First-principles data

According to HSE06, rhombohedral Ni3B in R-3c (remark: without LO-TO splitting) has an ω_max(Γ) of 677 1/cm.
At the MACE-MPA-0 (machine-learned potential) level, D03 Fe3Ge (uniaxial strain ∥ [111]: -2.4%) (remark: without LO-TO splitting) shows an ω_max(Γ) of 269 1/cm.
At the PET-MAD-S 1.6+D3(BJ) (machine-learned potential) level, hexagonal LaFBr2 in P63/mmc (uniaxial strain ∥ [11-20]: +1.5%) (remark: without LO-TO splitting) shows an ω_max(Γ) of 301 1/cm.
According to SOGGA, AlB2-type CrB2 ((11-20) in-plane biaxial strain of +0.75%) (remark: without LO-TO splitting) has an ω_max(Γ) of 955 1/cm.
According to PET-OMAD-S (machine-learned potential), tetragonal Zn3Al2 in I4/mmm (remark: without LO-TO splitting) has an ω_max(Γ) of 239 1/cm.
At the SOGGA level, tetragonal MgScAu2 in P4/mmm (remark: without LO-TO splitting) shows an ω_max(Γ) of 267 1/cm.
According to SevenNet-l3i5 (machine-learned potential), rhombohedral Mn2Pb3Se2Te3 in R3m (remark: not the ground state; without LO-TO splitting) has an ω_max(Γ) of 153 1/cm.
At the MACE-MPA-0 (machine-learned potential) level, cubic InNiSb in F-43m (remark: without LO-TO splitting) shows an ω_max(Γ) of 149 1/cm.
According to PET-OMat-S (machine-learned potential), tetragonal ordered Hf0.5Ti1.5Pd in P4mm (remark: without LO-TO splitting) has an ω_max(Γ) of 291 1/cm.
At the HSE06 level, monoclinic K2ThCu2S4 in C2/m (at 1.5 GPa) (remark: without LO-TO splitting) shows an ω_max(Γ) of 316 1/cm.
According to r2SCAN+rVV10, monoclinic SnGe3SeTe3 in Pm ((001) in-plane biaxial strain of -1.5%) (remark: without LO-TO splitting) has an ω_max(Γ) of 213 1/cm.
At the HSE06+D3(BJ) level, triclinic Al2Ge4O11 in P-1 (in the Al2Si4O11 lattice) (remark: without LO-TO splitting) shows an ω_max(Γ) of 1124 1/cm.
At the rVV10 level, TiSnPtS6 in R3 (remark: without LO-TO splitting) shows an ω_max(Γ) of 318 1/cm.
At the r2SCAN level, tetragonal Sr4Sb2O in I4mm ((001) in-plane biaxial strain of -1.2%) (remark: without LO-TO splitting) shows an ω_max(Γ) of 313 1/cm.
According to r2SCAN, Ag2InGaTe4 in I-4 (remark: without LO-TO splitting) has an ω_max(Γ) of 194 1/cm.
According to PBEsol, Sn2SSeTe2 in C2 (remark: without LO-TO splitting) has an ω_max(Γ) of 303 1/cm.
According to PBEsol, trigonal LiPd2Ni9 in P-3m1 (in the LiPd2Cu9 lattice) (remark: without LO-TO splitting) has an ω_max(Γ) of 410 1/cm.
According to HSE06, monoclinic Be2Sn2PAs3 in C2 ((001) in-plane biaxial strain of +3%) (remark: without LO-TO splitting) has an ω_max(Γ) of 505 1/cm.
At the r2SCAN level, chalcopyrite NaPN2 in I-42d (remark: without LO-TO splitting) shows an ω_max(Γ) of 1110 1/cm.
At the HSE06+D3(BJ) level, rhombohedral GdFClI in R3m (remark: without LO-TO splitting) shows an ω_max(Γ) of 343 1/cm.
At the r2SCAN level, orthorhombic ordered AlAs0.5Sb0.5 in Pmm2 (remark: without LO-TO splitting) shows an ω_max(Γ) of 367 1/cm.
At the HSE06 level, BaSnWO6 in P312 (remark: without LO-TO splitting) shows an ω_max(Γ) of 801 1/cm.
At the r2SCAN level, inverse perovskite Sc3AlN (remark: without LO-TO splitting) shows an ω_max(Γ) of 510 1/cm.
According to PBEsol, monoclinic Cu2CdSnS2Se2 in C2 (remark: without LO-TO splitting) has an ω_max(Γ) of 319 1/cm.